Simulation summary

DFT (PBEsol) gives IrPdCuGa (space group F-43m, no. 216) (P = 5 GPa) a mean density of states in a window of roughly ±0.2 eV centred on E_F of 0.346 states/eV per atom and a mean Fermi velocity ⟨v_F⟩ of 5.708 10⁵ m/s.

HISS predicts that Ir4Ni (space group R-3m) has a mean density of states in a window of roughly ±0.2 eV centred on E_F of 0.645 states/eV per atom.

DFT (LDA) gives TiZrSn2As2 (space group P4mm, no. 99) a mean density of states in a window of roughly ±0.2 eV centred on E_F of 0.489 states/eV per atom.

DFT (r2SCAN) predicts that YB2C2 (space group I4/mcm) has a mean density of states in a window of roughly ±0.2 eV centred on E_F of 0.157 states/eV per atom.

vdW-DF-cx predicts that CoGe (space group Pnma) has a mean density of states in a window of roughly ±0.2 eV centred on E_F of 0.802 states/eV per atom.

DFT (r2SCAN) predicts that NiAs-type niobium monosulfide (space group P6_3/mmc, no. 194) (+2% uniaxial strain parallel to [1-100]) has a mean density of states in a window of roughly ±0.2 eV centred on E_F of 0.642 states/eV per atom, a mean Fermi velocity ⟨v_F⟩ of 5.398 10⁵ m/s, an E_strain of 2.944 meV per atom and a tension-positive uniaxial stress of 3.452 GPa.

r2SCAN+SOC predicts that CaIrSn (space group P4/nmm) (at 6 GPa) has a mean density of states in a window of roughly ±0.2 eV centred on E_F of 0.454 states/eV per atom.

PBEsol+SOC predicts that Pb4GeSn3 (space group P-43m, no. 215) has a mean density of states in a window of roughly ±0.2 eV centred on E_F of 0.144 states/eV per atom.

PBEsol+SOC gives TaNb2V2Mo (space group Cmmm, no. 65) a mean density of states in a window of roughly ±0.2 eV centred on E_F of 1.360 states/eV per atom.

HSE12+SOC predicts that LaPt4Zn2 (space group I4/mmm) (on the lattice of LaNi4Zn2) has a mean density of states in a window of roughly ±0.2 eV centred on E_F of 0.346 states/eV per atom.

DFT (PBEsol) gives NbRuCo2 (space group P4/mmm, no. 123) ([001], [110] shear strain component = +4.5%) a mean density of states in a window of roughly ±0.2 eV centred on E_F of 1.036 states/eV per atom, a mean Fermi velocity ⟨v_F⟩ of 3.305 10⁵ m/s, an E_strain of 14.39 meV per atom and a τ_shear of 8.265 GPa.

AM05 predicts that MgIr2Ga (space group P4/mmm, no. 123) (biaxially strained by +1.5% in the (100) plane) has a mean density of states in a window of roughly ±0.2 eV centred on E_F of 0.317 states/eV per atom and a mean Fermi velocity ⟨v_F⟩ of 7.828 10⁵ m/s.

SOGGA predicts that Ti4In2CO (space group P-3m1, no. 164) has a mean density of states in a window of roughly ±0.2 eV centred on E_F of 0.540 states/eV per atom.

hybrid DFT (HSE06) gives LaCoAl5 (space group P4/mmm) a mean density of states in a window of roughly ±0.2 eV centred on E_F of 0.219 states/eV per atom.

DFT (r2SCAN) gives Ba2RhPd (space group R3m, no. 160) (+0.75% uniaxial strain parallel to [1-100]) a mean density of states in a window of roughly ±0.2 eV centred on E_F of 0.542 states/eV per atom, a mean Fermi velocity ⟨v_F⟩ of 3.082 10⁵ m/s, an E_strain of 0.315 meV per atom and a tension-positive uniaxial stress of 0.343 GPa.

DFT (PBEsol) predicts that ZrNb2Al (space group P4/mmm) has a mean density of states in a window of roughly ±0.2 eV centred on E_F of 0.960 states/eV per atom, a modulus of rigidity (Hill average) of 60.39 GPa, an aggregate Young's modulus Y (VRH) of 157.4 GPa, an elastic stiffness c11 of 187.4 GPa, an elastic stiffness c12 of 127.0 GPa and an elastic stiffness c13 of 84.45 GPa.

DFT (r2SCAN) predicts that Zr2Al (space group I4/mcm) (+1.5% uniaxial strain along [100]) has a mean density of states in a window of roughly ±0.2 eV centred on E_F of 1.059 states/eV per atom, an E_strain of 1.207 meV per atom and a tension-positive uniaxial stress of 1.294 GPa.

DFT (r2SCAN) gives BaZn2GaSn (space group I4mm) a mean density of states in a window of roughly ±0.2 eV centred on E_F of 0.323 states/eV per atom, a polarization-averaged intraband plasma energy of 4.590 eV, an intraband plasma frequency ω_p (E ∥ ab) of 4.783 eV, a ħω_p,c of 4.177 eV, a direction-averaged ρλ of 18.48 10⁻¹⁶ Ω m² and an ab-plane ρ × λ of 18.20 10⁻¹⁶ Ω m².

DFT (PBEsol) gives LiRh2Ga (space group Fm-3m, no. 225) (at the lattice parameters of LiRh2Al) a mean density of states in a window of roughly ±0.2 eV centred on E_F of 0.750 states/eV per atom and a mean Fermi velocity ⟨v_F⟩ of 5.101 10⁵ m/s.

hybrid DFT (HSE06) predicts that WRu3 (space group P6_3/mmc, no. 194) has a mean density of states in a window of roughly ±0.2 eV centred on E_F of 0.836 states/eV per atom.

LDA (VWN) predicts that Cr2Ni (space group Fd-3m, no. 227) (at the lattice parameters of Cr2Ir) has a mean density of states in a window of roughly ±0.2 eV centred on E_F of 1.064 states/eV per atom and a largest on-site spin moment of 0.000 Bohr magnetons.

mBEEF gives Pt6CdAg3 (space group Pm, no. 6) (biaxially strained by +2.25% in the (010) plane) a mean density of states in a window of roughly ±0.2 eV centred on E_F of 0.611 states/eV per atom.

hybrid DFT (HSE06) predicts that W2IrNi (space group Pmm2, no. 25) has a mean density of states in a window of roughly ±0.2 eV centred on E_F of 0.471 states/eV per atom, a mean Fermi velocity ⟨v_F⟩ of 5.578 10⁵ m/s, a modulus of rigidity (Hill average) of 148.8 GPa, an aggregate Young's modulus Y (VRH) of 388.2 GPa, a Poisson's ratio from the Hill-averaged bulk and shear moduli of 0.304 and a longitudinal wave speed c_L in a polycrystal of 5.365 km/s.

DFT (PBEsol) gives BaFeCoP2 (space group I-4m2, no. 119) a mean density of states in a window of roughly ±0.2 eV centred on E_F of 0.445 states/eV per atom, a modulus of rigidity (Hill average) of 68.04 GPa, an aggregate Young's modulus Y (VRH) of 167.0 GPa, an elastic stiffness c11 of 217.3 GPa, an elastic stiffness c12 of 63.77 GPa and an elastic stiffness c13 of 60.33 GPa.

HISS predicts that Mo2Al3 (space group C2/m, no. 12) has a mean density of states in a window of roughly ±0.2 eV centred on E_F of 0.436 states/eV per atom.

DFT (LDA) gives CrB-type tantalum monoboride a mean density of states in a window of roughly ±0.2 eV centred on E_F of 0.209 states/eV per atom and a mean Fermi velocity ⟨v_F⟩ of 6.733 10⁵ m/s.

hybrid DFT (HSE06) gives Ru3Rh2Al5 (space group P2/m) a mean density of states in a window of roughly ±0.2 eV centred on E_F of 0.258 states/eV per atom.

DFT (LDA) gives Zn3In (space group P63/mmc) a mean density of states in a window of roughly ±0.2 eV centred on E_F of 0.333 states/eV per atom.

MS-B86bl gives HfFeGa5 (space group P4/mmm, no. 123) a mean density of states in a window of roughly ±0.2 eV centred on E_F of 0.377 states/eV per atom.

LDA (VWN) gives L12 Fe3Pt (space group Pm-3m) (-1.2% biaxial strain in the (110) plane) a mean density of states in a window of roughly ±0.2 eV centred on E_F of 1.218 states/eV per atom, a mean Fermi velocity ⟨v_F⟩ of 2.909 10⁵ m/s, a spin polarisation near the Fermi level of -48.34 % and a largest on-site spin moment of 2.671 Bohr magnetons. Experiment gives unstrained Fe3Pt (ordered fcc, Pm-3m) an ordered moment of 2.7 μB (for Fe).

DFT (PBEsol) predicts that Pt2NiRu5 (space group I4/mmm, no. 139) (at the lattice parameters of Co2NiRu5) has a mean density of states in a window of roughly ±0.2 eV centred on E_F of 1.094 states/eV per atom.

DFT (LDA) predicts that Ti2MoPd (space group P4/mmm, no. 123) has a mean density of states in a window of roughly ±0.2 eV centred on E_F of 0.665 states/eV per atom and a mean Fermi velocity ⟨v_F⟩ of 3.264 10⁵ m/s.